- CrV3Zr4Ge4 (space group No. 12), at 10 GPa: r²SCAN lowest Γ-point phonon frequency excluding acoustic modes (imaginary reported as negative) 51.28 cm-1
- Pt2YCa (space group No. 123): r2SCAN+rVV10 calculated band gap 0.00 eV
- Nb3SeTe8 (space group No. 12), +1.12% shear strain between [100] and [010]: optB88-vdW density of states within about 0.4 eV of the Fermi energy 0.750 states/eV per atom, total energy per atom referenced to zero strain 0.100 meV/atom, shearing stress 0.097 GPa
- Al2Ti6C (space group No. 189), on the lattice of Ti6Ga2C: r2SCAN+SOC calculated band gap 0.00 eV
- Ba6S5Te (space group C2/m): rev-vdW-DF2 heat of formation -2.21 eV per atom
- CuNi2Ta (space group No. 119): GGA-PBEsol density of states within about 0.2 eV of the Fermi energy 0.950 states/eV per atom, average vF 1.963 10⁵ m/s, G_VRH 61.76 GPa, Young's modulus (Voigt–Reuss–Hill average) 169.8 GPa, second-order elastic constant C11 274.6 GPa, second-order elastic constant C12 225.6 GPa
- AlGaBaSe4 (space group No. 125), +0.75% biaxial strain in the (001) plane: GGA-PBEsol (remark: without LO-TO splitting) top zone-centre optical mode 391 cm-1
- MoCs2Cl4Br2 (space group No. 139): r²SCAN net magnetic moment μ 0.22 μB/atom